Calculated properties

At the HSE06-D3(BJ)//r²SCAN+rVV10 level, the reaction Zr(acnac)2* + Hacnac(g) → Zr(acnac)3* + H* (on O) (acnac = 4-iminopent-2-en-2-olate) at a top Zr atom (originally bonded to 6 O) on bare m-ZrO2(-111) surface (surface area of 1.33 nm² per cell) (remark: not checked against measurements; a state may be metastable; crowded by its periodic images; the last uptake includes an O atom's return to its site) shows a reaction energy ΔE for taking up the ligand of -0.63 eV.